DFT results

FeNiP (P-62m, no. 189), (30-32) surface plane | r²SCAN | work function: 4.53 eV